[PBE] Ag₂NiSn (space group Fm3̄m): cell volume per atom = 17.3 Å^3/atom
[PBEsol] Hf₂S₃Se₄Sn₂Te, 2D sheet, in-plane strain: -1%, biaxial: electron work function = 5.84 eV
[WC] C₅Mo₆ (space group C2/m): cell volume per atom = 11.2 Å^3/atom
[GLLB-SC] Ge₂Sc₂Te₅ (space group P3̄m1), +1% [11̄00] uniaxial strain: calculated direct band gap = 1.166 eV